{"compound": "cubic C1 Hf1", "space_group": "Fm-3m", "system": "Fe in solid solution, rich limits set by the pure elements or spontaneous vacancies, ignoring other compounds", "method": "PBEsol on r²SCAN geometries", "remark": "not checked against measurements", "equilibrium activation energy of diffusion as an interstitial, from its most stable site (Hf-rich) [eV]": 2.97, "equilibrium activation energy of diffusion as an interstitial, from its most stable site (C-rich) [eV]": 4.19}
{"compound": "orthorhombic Ni2 Si1", "space_group": "Pnma", "system": "Ti in solid solution, rich limits set by the pure elements or spontaneous vacancies, ignoring other compounds", "method": "r2SCAN", "remark": "not checked against measurements; this route is in doubt", "equilibrium activation energy of diffusion as an interstitial, from its most stable site (Ni-rich) [eV]": 5.41, "equilibrium activation energy of diffusion as an interstitial, from its most stable site (Si-rich) [eV]": 4.87}
{"compound": "MoN", "space_group": "Pnma", "system": "dissolved Li, rich limits set by the pure elements or spontaneous vacancies, ignoring other compounds", "method": "optB86b-vdW on r²SCAN geometries", "remark": "not checked against measurements; the perfect host can distort, which makes this less sure; this route is in doubt", "equilibrium activation energy of diffusion as an interstitial, from its most stable site (Mo-rich) [eV]": 6.16, "equilibrium activation energy of diffusion as an interstitial, from its most stable site (N-rich) [eV]": 7.24}